When ordered Mg0.6Zn0.4O [#166] (at 2 GPa) is calculated with GGA-PBE, the volumetric change is -1.247 %.
When Cu3Zn3OS5 [#156] (at 1 GPa) is calculated with PBE+D3(BJ), the volumetric change is -2.257 %.
We ran GGA-PBEsol on Sb2PCl [#156] (at 3 GPa) and found that its volumetric change is -5.725 %.